DFT results

1. Cl-atom loss on electron ionization of gaseous WCl$_{2}$Br (products: WClBr⁺ + Cl + 2 e⁻): PBE0-D3(BJ)//ωB97X-D3(BJ) (remark: not checked against measurements) 0 K thermochemical limit for the reaction 12.36 eV
2. solid Zr(mmp)2(OtBu)2, molecular crystal, space group P212121, 4 formula units per primitive cell, an ordered model of a disordered crystal: r2SCAN-D4//rev-vdW-DF2 (remark: the same calculation in rev-vdW-DF2 missed its lab check on differences between like compounds) vibrationless sublimation energy Δ$_{sub}$E at 0 K 115.5 kJ mol⁻¹, enthalpy of sublimation at 298 K, estimated as the static sublimation energy minus 2RT 110.6 kJ mol⁻¹, D4 vdW part of the vibrationless sublimation energy 79.1 kJ mol⁻¹
3. a-Ta$_{2}$O$_{5}$ (4.7 OH/nm²), reaction O-[C4H12NSi]* + HfCl4 → O-HfCl3* + [C4H12NSi]Cl at a full inhibitor layer of bis(dimethylamino)dimethylsilane (bound by SiMe2(NMe2)2 + H* → SiC4H12N* + C2H7N; 3.1 per nm²), in-plane cell area 1.27 nm², pressure of the gas 10 Pa: transition-state theory on optB88-vdW//r2SCAN+rVV10 (remark: not checked against measurements; one patch of a glass that a learned potential made; the slab has a lower form; with estimated vibrations) log10(k/s⁻¹) from the adsorbed state at 250 °C -6.2
4. H-atom loss on electron ionization of gaseous CH$_{3}$I (products: CH$_{2}$I⁺ + H + 2 e⁻): r2SCAN-D4//ωB97X-D3(BJ) 0 K thermochemical limit for the reaction 12.60 eV
5. Al$_{2}$Cu [I4/mcm], self-supporting film (orientation (100), thickness 0.8 nm), 8-layer slab, Al-terminated on both sides, outermost Al–Al interlayer spacing 1.09 Å before relaxation, ordered F adlayer on the top surface at 3.5 atoms/nm², transport along [010] at 300 K: PBEsol on rescaled r2SCAN geometries (remark: not checked against measurements) ballistic Landauer conductance per unit width at μ − E$_{F}$ = -0.2 eV 7.80 G₀/nm, ballistic Landauer conductance per unit width at μ − E$_{F}$ = -0.1 eV 7.90 G₀/nm, ballistic Landauer conductance per unit width at μ − E$_{F}$ = +0.1 eV 8.30 G₀/nm, ballistic Landauer conductance per unit width at μ − E$_{F}$ = +0.2 eV 7.95 G₀/nm
6. amorphous HfO$_{2}$ with 6.7 F/nm², etch step *HfF5 + HCl(g) → *HfF5-Cl + H (on 1 O) (HCl splitting its H-Cl bond), at a site where one Hf atom starts bonded to F at 1.89, F at 2.06, F at 2.09, F at 2.15, F at 2.16, O at 1.96 Å, 1.19 nm² cell: r2SCAN+rVV10 (remark: not checked against measurements; one patch of a glass that a learned potential made; one site of one small amorphous model; the surface is metastable, as it has a lower form) E$_{a}$ from the adsorbed state 0.31 eV, E$_{TS}$ − E$_{separated}$ reactants -0.09 eV, activation energy of the reverse reaction 0.25 eV, overall barrier (largest rise from any state to a later one) 0.31 eV
7. gas-phase reaction Al(CH3)2Cp → Al(CH3)Cp + CH3: a collision-limit estimate on ωB97M-V//PBE0-D3(BJ) with Lindemann falloff (remark: not checked against measurements) upper-limit log10 k (k in s⁻¹) at 300 °C with 100 Pa of N$_{2}$ as bath gas -12.2
8. Pca2₁ Hf$_{0.5}$Zr$_{0.5}$O$_{2}$ with 3.12% Mg on cation sites, compensated by vacancies on 1.56% of O sites, (001) film, +3% biaxial strain, Zr$_{16}$Hf$_{15}$MgO$_{63}$ SQS cell, single domain, axis 1 = long axis, axis 3 ∥ P (fluorite reference): DFT-PBEsol (remark: not checked against measurements) stiffness tensor element c$_{44}$ 71 GPa, stiffness tensor element c$_{55}$ 44 GPa, stiffness tensor element c$_{66}$ 80 GPa
9. an extra Mo atom in amorphous Ru46W28N26, relaxed from the largest voids, mean over sites: RPBE on r2SCAN geometries (remark: not checked against measurements; a learned potential made the glass) heat of solution relative to bulk Mo 0.43 eV
10. bare (111)-oriented copper surface, S atom (in OS; bonded to O, and to 2 Cu of the surface) of reacted SOCl2 (split into OS (on Cu) and 2 × Cl (on Cu)), 1.14 nm⁻² coverage: r2SCAN ΔSCF on r2SCAN+rVV10 geometries (remark: other products may be lower) binding energy E$_{b}$ of the sulfur 2p3/2 level with respect to the Fermi energy after calibration to one experimental line 162.19 eV
11. isolated neutral Se–Re atom pair, lowest-energy electronic solution found, vs. two non-interacting atoms: scalar-relativistic PBE0 (remark: not checked against measurements; lacks spin-orbit coupling, which matters here) interatomic potential at 1 Å 199.2 eV, interatomic potential at 1.1 Å 125.9 eV, interatomic potential at 1.2 Å 80.03 eV, interatomic potential at 1.3 Å 50.27 eV, interatomic potential at 1.4 Å 30.51 eV, interatomic potential at 1.5 Å 17.75 eV
12. cyclo[CH$_{2}$CH$_{2}$CH$_{2}$CHCH]* → cyclo[CH$_{2}$CH$_{2}$CHCHCH]* + H* on Si-terminated PtSi(011) (b < a < c): harmonic transition-state theory on rev-vdW-DF2 (remark: this method missed its lab check on barriers; no saddle, as the path falls straight to the products) log10 of the forward rate constant in s⁻¹ at 200 °C 2.2, log10 of the forward rate constant in s⁻¹ at 300 °C 4.1, log10 of the forward rate constant in s⁻¹ at 400 °C 5.5, log10 of the reverse rate coefficient in s⁻¹ per surface site at 300 °C, for unit coverages of the reacting species 2.9, log10 of the reactive sticking coefficient at 300 °C 0.0
13. the gas-phase ion-pair formation e⁻ + AlMe(OEt) → Al(OEt)⁺ + CH3⁻ + e⁻: B2GP-PLYP-D3(BJ)//ωB97X-D3(BJ) (remark: not checked against measurements) 0 K thermochemical limit for the reaction 9.92 eV
14. gas-phase reaction Ru(C2H5)Cp(CO)2 + Si(OH)(NH2)3 → Ru(OSi(NH2)3)Cp(CO)2 + C2H6, second reactant: a molecular model of a silanol on nitride; surface modeled: silicon nitride: PBE0-D3(BJ)//ωB97X-D3(BJ) (remark: not checked against measurements) enthalpy of reaction at 298 K 6.1 kJ mol⁻¹
15. ZnGaInO$_{4}$ [P2/m], vacancy–H complex ($\mathrm{V_{In}}$–$\mathrm{H_{i}}$), cations ordered, energetically most favourable configuration at each charge: DFT-r2SCAN (remark: not checked against measurements) P$_{min}$ (q = -2, E$_{F}$ at VBM), lowest principal value of the elastic dipole tensor P$_{ij}$ (P > 0 for expansion) -4.2 eV, middle of the three eigenvalues of the elastic dipole P, charge state q = -2, Fermi level pinned at the VBM, P > 0 for expansion -0.1 eV, largest principal value of the elastic dipole tensor in charge state -2 with the Fermi level at the VBM (positive for lattice expansion) 1.3 eV
16. amorphous In-Ga-Zn oxide (In:Ga:Zn = 4:2:3), Zn atom (bonded to 4 O; 3.67 Å from the defect) at an O vacancy holding two H (charge +2; as one H on metal and a hydroxyl; the missing O was bonded to 3 In; nearest metals In at 2.0 Å, In at 2.2 Å, In at 2.2 Å, Ga at 3.0 Å and Zn at 3.1 Å): HSE06 on r2SCAN geometries (remark: such values missed their lab check; a learned potential made the glass) ⁶⁷Zn quadrupole coupling constant (C_Q) -32.5 MHz